RhMg2Sr (space group R3m) | DFT-PBEsol | resistivity at 300 K 22.3 μΩ cm
lanthanum disilicide (space group P6/mmm) | DFT-PBEsol | resistivity at 300 K 28.6 μΩ cm [measured: LaSi2 (tetragonal, ThSi2 type, I41/amd): resistivity 273 μΩ cm]
InNiSn (space group P4/nmm) | DFT-r2SCAN | resistivity at 300 K 16.1 μΩ cm
Zn4NiY (space group P-6m2) | DFT-PBEsol | resistivity at 300 K 25.9 μΩ cm
Mo2Ta2Nb3 (space group R-3m), in the Nb3W2Mo2 lattice | DFT-r2SCAN | resistivity at 300 K 13.4 μΩ cm
LaYPdCu (space group Amm2) | DFT-PBEsol | resistivity at 300 K 39.1 μΩ cm
LaRu2GeSi (space group I4mm) | DFT-PBEsol | resistivity at 300 K 16.3 μΩ cm
CdYSi (space group P-62m) | DFT-PBEsol | resistivity at 300 K 85.0 μΩ cm
GaCu3Y2 (space group Cm) | DFT-PBEsol | resistivity at 300 K 48.7 μΩ cm
Nb2HfZrN4 (space group P3m1) | DFT-r2SCAN | resistivity at 300 K 69.4 μΩ cm
PdOsLa2 (space group Amm2) | DFT-PBEsol (remark: doubtful: it relaxed to a cell whose proportions differ from the given one's by over 8%) | resistivity at 300 K 138.4 μΩ cm
Cu3Sr (space group R-3m) | DFT-PBEsol | resistivity at 300 K 10.0 μΩ cm
Mo2ZrTaP4 (space group Pmm2) | DFT-r2SCAN | resistivity at 300 K 37.8 μΩ cm
HfSc2Zn (space group P4/mmm) | DFT-PBEsol | resistivity at 300 K 80.1 μΩ cm
NiIrNb6 (space group Pm-3) | DFT-PBEsol | resistivity at 300 K 68.8 μΩ cm
Al6TiSc (space group P4/mmm) | DFT-PBEsol | resistivity at 300 K 10.8 μΩ cm
ZnCuAgBa (space group R3m) | DFT-PBEsol | resistivity at 300 K 23.4 μΩ cm
Mo2Ru3Ir2Rh (space group Amm2) | DFT-r2SCAN | resistivity at 300 K 10.3 μΩ cm
Ti2Ir (space group I4/mmm) | DFT-PBEsol | resistivity at 300 K 8.8 μΩ cm
Zn3Ru (space group P63/mmc) | DFT-PBEsol | resistivity at 300 K 20.7 μΩ cm
NbZr2C2N (space group P-3m1) | DFT-PBEsol | resistivity at 300 K 20.3 μΩ cm
PdPt2Y (space group P4/mmm) | DFT-r2SCAN | resistivity at 300 K 13.1 μΩ cm
SrYPt2 (space group Amm2), on the lattice of CaYPt2 | DFT-r2SCAN | resistivity at 300 K 14.6 μΩ cm
Al3Ni2Co (space group P-3m1) | DFT-r2SCAN | resistivity at 300 K 9.3 μΩ cm